DFT results

According to DFT-r2SCAN, CuRuNbW (P2/m) has a mean distance from the W site to its 12 nearest neighbours of 2.751 Å.